First-principles data

Calculations on C-doped GaSb (F-43m, 2.7×10²⁰ cm⁻³, 1.56% of Sb sites substituted) (neutral dopant repeated periodically, cell clamped at the dopant-free r2SCAN+rVV10 lattice, SO coupling ignored) with LAK on r²SCAN geometries (remark: not checked against measurements) yield an energy difference between the valence band edge and the Fermi level (E_v − E_F) of 0.155 eV and a conduction band minimum relative to the Fermi level of 0.799 eV.
Calculations on Mo-site-doped 2H-MoTe2 (P63/mmc) with an atomic ratio Ta/(Mo + Ta) of 2% (2.6×10²⁰ cm⁻³) (periodically doped bulk layered solid, neutral dopants, cell held at the pristine r2SCAN+rVV10 size and shape, no spin-orbit interaction) with LAK on r²SCAN+rVV10 geometries (remark: not checked against measurements; the sampled k-points may miss some valleys) yield an energy difference between the valence band edge and the Fermi level (E_v − E_F) of 0.068 eV and a conduction band minimum relative to the Fermi level of 0.992 eV.
With r2SCAN, we obtain for GaAlAs2 (P-4m2) with C on 1.56% of the As sites (3.4×10²⁰ cm⁻³) (ordered alloy, periodic array of neutral dopants, at the undoped r2SCAN lattice, no spin-orbit coupling) (remark: not checked against measurements) a valence band maximum minus Fermi energy for the pristine crystal with an equal number of holes in the rigid-band picture of 0.122 eV and a density of states at the Fermi energy for a rigid-band model of the pristine host with equal hole density of 4.7e+21 per eV per cm³.
Calculations on Si-doped InSb (F-43m, 2.3×10²⁰ cm⁻³, 1.56% of Sb sites substituted) (neutral dopant repeated periodically, cell clamped at the dopant-free r2SCAN+rVV10 lattice, SO coupling ignored) with TASK on r²SCAN geometries (remark: not checked against measurements) yield a valence band maximum minus Fermi energy for the pristine crystal with an equal number of holes in the rigid-band picture of 0.134 eV and a density of states at the Fermi energy for a rigid-band model of the pristine host with equal hole density of 2.6e+21 per eV per cm³.
With LAK on r²SCAN geometries, we obtain for GaAlAs2 (P-4m2) with a substitutional Cd concentration of 6.8×10²⁰/cm³ (6.25% of Ga lattice sites) (periodically doped ordered alloy, neutral impurities, r2SCAN cell parameters from before doping, excluding SOC) (remark: not checked against measurements) a hole Fermi energy (E_v − E_F) with the acceptors replaced by host atoms and their holes compensated by jellium of 0.185 eV.
Calculations on GaAlAs2 (P-4m2) with a substitutional C concentration of 6.8×10²⁰/cm³ (3.12% of As lattice sites) (periodically doped ordered alloy, neutral impurities, r2SCAN cell parameters from before doping, excluding SOC) with HSE06 on r²SCAN geometries (remark: not checked against measurements) yield a hole Fermi energy (E_v − E_F) with the acceptors replaced by host atoms and their holes compensated by jellium of 0.200 eV.
Calculations on beryllium-doped silicon (Fd-3m) with a substitutional dopant concentration of 3.9×10²⁰ cm⁻³ (0.781 at.%) (periodic dopants in the neutral charge state, lattice vectors of the r2SCAN-relaxed undoped host, spin-orbit effects omitted) with LAK on r²SCAN geometries (remark: not checked against measurements) yield a hole Fermi energy (E_v − E_F) with the acceptors replaced by host atoms and their holes compensated by jellium of 0.254 eV.
With TASK on r²SCAN geometries, we obtain for InSb (F-43m) with Ge on 1.56% of the Sb sites (2.3×10²⁰ cm⁻³) (periodic array of neutral dopants, at the undoped r2SCAN+rVV10 lattice, no spin-orbit coupling) (remark: not checked against measurements) a valence band maximum minus Fermi energy for the pristine crystal with an equal number of holes in the rigid-band picture of 0.134 eV and a density of states at the Fermi energy for a rigid-band model of the pristine host with equal hole density of 2.6e+21 per eV per cm³.
With r²SCAN on r²SCAN+rVV10 geometries, we obtain for S-site-doped 2H-MoS2 (P63/mmc) with an atomic ratio Sb/(S + Sb) of 1% (3.7×10²⁰ cm⁻³) (periodically doped bulk layered solid, neutral dopants, cell held at the pristine r2SCAN+rVV10 size and shape, no spin-orbit interaction) (remark: not checked against measurements) a valence band maximum minus Fermi energy for the pristine crystal with an equal number of holes in the rigid-band picture of 0.241 eV and a density of states at the Fermi energy for a rigid-band model of the pristine host with equal hole density of 2.3e+21 per eV per cm³.
With LAK on r²SCAN geometries, we obtain for cubic BN (F-43m) with a 6.25% C fraction on the N sublattice (5.3×10²¹ cm⁻³) (periodic dopants in the neutral charge state, lattice vectors of the r2SCAN-relaxed undoped host, spin-orbit effects omitted) (remark: not checked against measurements) a valence band maximum minus Fermi energy for the pristine crystal with an equal number of holes in the rigid-band picture of 0.515 eV and a density of states at the Fermi energy for a rigid-band model of the pristine host with equal hole density of 1.6e+22 per eV per cm³.
With TASK on r²SCAN geometries, we obtain for ZnSe (F-43m) with N on 3.12% of the Se sites (6.9×10²⁰ cm⁻³) (periodic array of neutral dopants, at the undoped r2SCAN lattice, no spin-orbit coupling) (remark: not checked against measurements) an energy difference between the valence band edge and the Fermi level (E_v − E_F) of 0.134 eV and a conduction band minimum relative to the Fermi level of 2.759 eV.
Calculations on S-site-doped 2H-MoS2 (P63/mmc) with an atomic ratio N/(S + N) of 2.08% (7.7×10²⁰ cm⁻³) (periodically doped bulk layered solid, neutral dopants, cell held at the pristine r2SCAN+rVV10 size and shape, no spin-orbit interaction) with r²SCAN on r²SCAN+rVV10 geometries (remark: not checked against measurements) yield a valence band maximum minus Fermi energy for the pristine crystal with an equal number of holes in the rigid-band picture of 0.382 eV and a density of states at the Fermi energy for a rigid-band model of the pristine host with equal hole density of 3.4e+21 per eV per cm³.